We ran HSE06-D3(BJ) on the band of the symmetric C-H stretch of CH3 bonded to Si (3 modes per cell) at the reacting site after the step O-H* + SiMe3(NMe2) → O-SiMe3* + HNMe2 on α-quartz SiO2(10-10) with 7.6 vicinal silanols per nm² (1.3 nm² cell) (remark: the product may have lower forms) and found that its average length of the bonds undergoing the stretching vibration is 1.093 Å.

We ran r2SCAN with semicore states on an O atom (bonded to 1 In and 2 Ga at 1.84 to 2.14 Å) in In-Ga-O in the amorphous phase (In:Ga at. ratio 1:2) (quenched sample no. 6, free of defects) (remark: such values missed their lab check; a learned potential made the glass) and found that its oxygen-17 quadrupolar coupling C_Q is 6.61 MHz.